Simulation summary

According to PET-MAD-S 1.6 (machine-learned potential), F6SrZn2 (#162) (uniaxial [1-100] strain of +2%) has a strain-induced change in total energy of 1.045 meV atom⁻¹ and a uniaxial normal stress (compression negative) of 1.173 GPa.
According to r²SCAN+rVV10, AlCuSe2 (#84) ((001) in-plane biaxial strain of +2.25%, no out-of-plane cell relaxation) has a strain-induced change in total energy of 2.847 meV atom⁻¹ and a ⟨σ∥⟩ (tension positive) of 0.734 GPa.
At the PET-OMat-S+D3(BJ) (machine-learned potential) level, Cd2In2S8Zn3 (#22) ((001) in-plane biaxial strain of -3.6%, no out-of-plane cell relaxation) shows a strain-induced change in total energy of 23.31 meV atom⁻¹ and a ⟨σ∥⟩ (tension positive) of -4.925 GPa.
According to PET-OMAD-S+D3(BJ) (machine-learned potential), Ga3Se2Te (#8) ((001) biaxial strain, ε = -0.5%) has a strain-induced change in total energy of 0.300 meV atom⁻¹ and a ⟨σ∥⟩ (tension positive) of -0.392 GPa.
According to r²SCAN+D3(BJ), Al2MgO4 spinel (+2.4% [111] uniaxial strain, lateral dimensions fixed) has a strain-induced change in total energy of 6.745 meV atom⁻¹ and a uniaxial normal stress (compression negative) of 9.509 GPa.
At the DFT (PBEsol) level, In2Ga3P3As2 (R3m) (+1% biaxial strain in the (11-20) plane) shows a strain-induced change in total energy of 2.074 meV atom⁻¹ and a ⟨σ∥⟩ (tension positive) of 1.399 GPa.
According to DFT (PBEsol), PNO (I212121) (+1.6% uniaxial strain along [100]) has a strain-induced change in total energy of 0.911 meV atom⁻¹ and a uniaxial normal stress (compression negative) of 1.450 GPa.
At the PET-MAD-S 1.6 (machine-learned potential) level, Mg5ZnO6 (P4/mmm) (+1% biaxial strain in the (001) plane) shows a strain-induced change in total energy of 1.893 meV atom⁻¹ and a ⟨σ∥⟩ (tension positive) of 3.156 GPa.
According to DFT (PBEsol), Rb4HClBr2 (P2/m) (-3% uniaxial strain along [001]) has a strain-induced change in total energy of 1.522 meV atom⁻¹ and a uniaxial normal stress (compression negative) of -0.439 GPa.
According to DFT (PBEsol), ordered Cd0.75Zn0.25Te (#38) (uniaxial [100] strain of -3%) has a strain-induced change in total energy of 4.193 meV atom⁻¹ and a uniaxial normal stress (compression negative) of -1.382 GPa.
At the DFT (r2SCAN) level, ordered Ga0.2Al0.8P (#82) ((001) biaxial strain, ε = +0.8%) shows a strain-induced change in total energy of 1.123 meV atom⁻¹ and a ⟨σ∥⟩ (tension positive) of 1.113 GPa.
According to DFT (r2SCAN), AsRhTi (#216) (+2% [111] uniaxial strain, lateral dimensions fixed) has a strain-induced change in total energy of 5.139 meV atom⁻¹ and a uniaxial normal stress (compression negative) of 5.198 GPa.
At the OFR2 level, rock-salt InAs (Fm-3m) (-3% uniaxial strain along [110]) (remark: doubtful) shows a strain-induced change in total energy of 6.127 meV atom⁻¹.
At the MACE-MPA-0 (machine-learned potential) level, ClNaO2 (#15) (uniaxial [001] strain of -0.5%) shows a strain-induced change in total energy of 0.051 meV atom⁻¹ and a uniaxial normal stress (compression negative) of -0.189 GPa.
At the hybrid DFT (HSE06) level, BaGa (#166) (uniaxial [11-20] strain of -3%) shows a strain-induced change in total energy of 6.169 meV atom⁻¹ and a uniaxial normal stress (compression negative) of -1.894 GPa.
According to r²SCAN+SOC, AgCuGa2STe3 (#8) ((001) biaxial strain, ε = -1.5%) has a strain-induced change in total energy of 2.455 meV atom⁻¹ and a ⟨σ∥⟩ (tension positive) of -1.009 GPa.
According to OFR2, CdMg2Te4Zn (#6) ((001) biaxial strain, ε = +1.2%) has a strain-induced change in total energy of 1.303 meV atom⁻¹ and a ⟨σ∥⟩ (tension positive) of 0.758 GPa.
At the HISS level, Se5Sn7Te2 (#166) (applied [11-20]–[0001] shear of +4.5%) shows a strain-induced change in total energy of 8.789 meV atom⁻¹ and a shear stress τ of 2.210 GPa.
According to MEAM (force field), AlPd (#198) ((001) biaxial strain, ε = +2%) has a strain-induced change in total energy of 7.081 meV atom⁻¹ and a ⟨σ∥⟩ (tension positive) of 4.090 GPa.
At the rev-vdW-DF2 level, GaKS4Sn (#82) ((001) in-plane biaxial strain of +1.5%, no out-of-plane cell relaxation) shows a strain-induced change in total energy of 2.055 meV atom⁻¹ and a ⟨σ∥⟩ (tension positive) of 0.760 GPa.
According to DFT (r2SCAN), AlB2N2P (#119) (uniaxial [001] strain of -1.5%) has a strain-induced change in total energy of 2.343 meV atom⁻¹ and a uniaxial normal stress (compression negative) of -5.102 GPa.
At the r²SCAN+D3(BJ) level, MgO (#225) (applied [001]–[110] shear of +4.5%) shows a strain-induced change in total energy of 9.222 meV atom⁻¹ and a shear stress τ of 7.174 GPa.
At the DFT (PBEsol) level, CCdN2 (#166) ((0001) biaxial strain, ε = -1%) shows a strain-induced change in total energy of 1.083 meV atom⁻¹ and a ⟨σ∥⟩ (tension positive) of -1.350 GPa.
At the r²SCAN+rVV10 level, HRhS2 (Pmn21) (+2% biaxial strain in the (010) plane) shows a strain-induced change in total energy of 6.841 meV atom⁻¹ and a ⟨σ∥⟩ (tension positive) of 3.482 GPa.